Simulation summary

According to PET-OMat-S (machine-learned potential), Ge2Sc2Te5 in P3m1, trigonal (remark: doubtful: it includes the strain energy of another functional's geometry) has a ΔE relative to the P-3m1 ordered structure (29% unlike pairs) of -21.91 meV atom⁻¹.